First-principles data

crystal & symmetry & system & theory & remark & result \\
\hline
zircon-type hafnium silicate & - & Co$_{\mathrm{Hf}}$, charge 0, spin 5/2, about Cs symmetry, nucleus: Co with 6 O at 1.98 to 2.12 Å, part of the defect and with the most spin & HSE06 hybrid DFT & transition-metal guests' couplings missed their lab check; the orbital term is left out, and may be large & A$_{iso}$(⁵⁹Co) -142 MHz; b(⁵⁹Co) (defined by A$_∥$ = a + 2b) 34.6 MHz \\
gaseous SnH(NH2)2 & - & name: diamidohydridotin & binary-encounter-Bethe (BEB) theory on G0W0 levels//ωB97X-D3(BJ) & not checked against measurements & k$_{iz}$ (Maxwellian, T$_e$ = 2 eV) 5.9e-16 m³/s; k$_{iz}$ (Maxwellian, T$_e$ = 3 eV) 3.7e-15 m³/s; k$_{iz}$ (Maxwellian, T$_e$ = 5 eV) 1.9e-14 m³/s; k$_{iz}$ (Maxwellian, T$_e$ = 10 eV) 8.6e-14 m³/s \\
m-zirconia & - & Sr$_{\mathrm{Zr}}$, spin magnetic moments of 1 and 0 μB in charge states +1 and 0, respectively & HISS & the same atoms are lower as another defect; such values missed their lab check & vertical emission energy for radiative electron capture at charge state +1 3.28 eV \\
amorphous Ga$_2$O$_3$ (a-Ga$_2$O$_3$) & - & Ga atom (neighbours O at 1.83, 1.85, 1.85 and 1.88 Å; nearest metal Ga at 2.82 Å; 5.21 Å from the defect) at an O vacancy holding one H (charge 0; as H on metal; the missing O was bonded to 3 Ga; nearest metals Ga at 1.8 Å, Ga at 2.3 Å, Ga at 2.8 Å, Ga at 3.1 Å and Ga at 3.6 Å) & LAK on r2SCAN geometries & a learned potential made the glass; this form is never the stable one in HSE06 & s-projected atomic spin population (PAW sphere) 0.001 electrons; p-projected spin density integrated over the atomic PAW sphere -0.001 electrons; atomic d spin population ρ$_d$ within the PAW radius 0.003 electrons \\
a single Co adatom on two layers of pseudomorphic Mo on Ta(110) & - & - & r2SCAN+rVV10 & the added element's arrangement is assumed & nearest-neighbour distance to Mo at the saddle point for the most facile hop 2.39 Å; vertical distance above the clean surface's outermost atom at the saddle of the minimum-barrier hop 1.83 Å; net Bader charge at the saddle point of the lowest-energy hopping path -0.22 e; abs(m$_s$) of the adatom from Hirshfeld partitioning, saddle point of the lowest-barrier hop 1.99 μB \\
amorphous In-Zn-O with In:Zn = 2:1 & - & O atom (bonded to 4 In; to 3 In without the defect; 2.63 Å from the defect) at an O vacancy holding two H (charge +2; as one H on metal and a hydroxyl; the missing O was bonded to 3 In and 1 Zn; nearest metals In at 2.1 Å, In at 2.1 Å, In at 2.6 Å, Zn at 2.9 Å and In at 3.2 Å) & HSE06 on r2SCAN geometries & such values missed their lab check; a learned potential made the glass & ¹⁷O quadrupole coupling C_Q (eQV_zz/h) 3.94 MHz \\
the aqueous cleavage of the Si-O bond of SiF3-OSiH3 (a cluster model of SiO2) by H3PO4 & - & 1 further explicit water, etchant at 1 mol/L, associative path & ωB97M-V/SMD//B3LYP-D4 & this method missed its lab check & reactant complex (RC) electronic energy relative to infinitely separated reactants -33.0 kJ mol⁻¹; ΔE$_{elec}$ of TS1 (Si-O formation) vs. separated reactants -35.1 kJ mol⁻¹; electronic energy ΔE of the first intermediate (an adduct) with the separated reactants as zero -46.7 kJ mol⁻¹; ΔE‡_elec (separated reactants → TS2, Si–O bond formation) -31.2 kJ mol⁻¹; electronic energy of the second reaction intermediate (adduct) measured from the reactants at infinite separation -38.7 kJ mol⁻¹; electronic energy of the third transition state (hydrogen transfer) with respect to the separated reactants -30.1 kJ mol⁻¹ \\
reaction Ru(dmpd)2* + O* → Ru(CH3C(CH)CHC(CH2)CH3)(dmpd)* + OH* on Ru(0001) precovered with 7.5 O per nm² & - & 1.59 nm² cell, dmpd: 2,4-dimethylpentadienyl & harmonic transition-state theory on RPBE//rev-vdW-DF2 & may be too fast, as any rise to the separated fragments isn't counted & log10(k$_f$/s⁻¹) at 200 °C, per site at unit coverages -6.4; log10(k$_f$/s⁻¹) at 300 °C, per site at unit coverages -3.0; log10(k$_f$/s⁻¹) at 400 °C, per site at unit coverages -0.6 \\
fluorinated wurtzite ZnO(10-10), with 11.9 F per nm² & - & ligand transfer F* + Si(CH3)3(OCH3) → OCH3* + SiF(CH3)3, which hands OCH3 to a top Zn atom (originally bonded to 4 F and 1 O), 1.34 nm² cell & ωB97M-V//r2SCAN+rVV10 & r2SCAN+rVV10 missed its lab check on barriers; a higher saddle may lie on the way; the surface is metastable, as it has a lower form & forward activation barrier starting from the adsorbed reactant 0.76 eV; TS energy relative to separated reactants -0.27 eV; transition-state energy relative to the adsorbed products 0.85 eV; largest cumulative energy rise from any state to a later one on the reaction and desorption pathway 0.76 eV \\
SiO2 on 4H-SiC(1-100) & - & interstitial H (charge 0; spin moment 1 μB; 1.8 Å into the amorphous SiO2 from the interface; nearest its centre are H at 0.0 Å, O at 1.0 Å and O at 2.0 Å) in a stack & PBEsol on HSE06 geometries & atoms' shifts narrowly missed their lab check; one small model of the interface; its carriers may lie in a trap of the stack's own; the H stays a proton, with its electrons on the stack's own atoms & defect-induced O 1s BE shift in the initial-state approximation (one atom, 3.3 Å from the defect center) 0.07 eV; defect-induced O 1s BE shift in the initial-state approximation (one atom, 3.4 Å from the defect center) 0.11 eV; defect-induced C 1s BE shift in the initial-state approximation (one atom, 3.4 Å from the defect center) -0.05 eV; defect-induced Si 2p BE shift in the initial-state approximation (one atom, 3.5 Å from the defect center) 0.10 eV \\
amorphous In-Zn oxide (In:Zn = 5:1) & - & O atom (bonded to 4 In; 2.98 Å from the defect) at an O vacancy holding one H (charge +1; as H on metal; the missing O was bonded to 3 In; nearest metals In at 2.1 Å, In at 2.3 Å, In at 2.4 Å, Zn at 3.1 Å and In at 3.8 Å) & HSE06 on r2SCAN geometries & such values missed their lab check; a learned potential made the glass & ¹⁷O quadrupole coupling C_Q (eQV_zz/h) -2.65 MHz \\
ScAl & Pm$\bar{3}$m & lanthanum diffusion by exchange with a vacancy, begun from La on an Al site and an Al vacancy, lowest pair configuration with La relocated to an Sc site & optB86b-vdW on r2SCAN geometries & not checked against measurements; may not be converged with the cell's size; the host rearranges differently round the pair and the lone vacancy & vacancy–solute binding energy, positive for attraction 1.06 eV \\